First-principles data

formula	symmetry	functional	ΔE$_f$ [eV per atom]	measured
ScNi$_4$Bi	F$\bar{4}$3m	r²SCAN	-0.2	-
NaNbO(SeO$_3$)$_2$	Cmc2$_1$	r²SCAN+rVV10	-1.7	-
Y$_3$IrIn	Fmmm	r²SCAN	-0.7	-
SrCaY2S4	P2/m	r²SCAN	-2.3	-
WMoTe3Se	P3m1	r²SCAN+rVV10	-0.3	-
V$_2$GeN	R$\bar{3}$m	r²SCAN	-0.8	-
Na2PuHf2Se6	C2/m	r²SCAN+rVV10	-1.6	-
Sr$_2$RhGa$_3$	P6$_3$/mmc	r²SCAN	-0.6	-
In2TeO6	P42/mnm	r²SCAN	-1.6	-
CsCrNpS4	P-1	r²SCAN+rVV10	-1.5	-
Ca$_2$AlMoO$_5$	Cc	r²SCAN+U	-3.0	-
La$_2$Mg$_4$RhAu	Amm2	r²SCAN	-0.5	-
VCrRh	P4/nmm	r²SCAN	-0.2	-
Fe$_6$Ga$_2$B	P$\bar{6}$2m	r²SCAN	-0.1	-
ordered Mg$_{0.75}$Hg$_{0.25}$	R32	r²SCAN	-0.1	Mg3Hg (phase not stated): formation enthalpy = -84.5 kJ/mol, or -0.219 eV/atom (298 K, Knudsen effusion mass spectrometry)
ScNbFe$_2$	P4/mmm	r²SCAN	0.0	-
C$_{15}$H$_{12}$F$_2$N$_4$O	P$\bar{1}$	r²SCAN+rVV10	-0.1	-
La$_2$NiBi$_4$	P$\bar{4}$m2	r²SCAN+rVV10	-0.8	-
C$_{16}$H$_{10}$F$_2$N$_2$	P2$_1$/c	r²SCAN+rVV10	-0.1	-
AgCu2SnSe4	I-42m	r²SCAN	-0.3	-
LaScZn$_2$	P4/mmm	r²SCAN	-0.3	-
Rb$_8$HBr$_3$Cl$_4$	R$\bar{3}$m	r²SCAN+rVV10	-1.9	-
ScTi$_2$Ir$_2$	Cmcm	r²SCAN	-0.8	-
La$_{12}$InSi$_6$	Im$\bar{3}$	r²SCAN	-0.6	-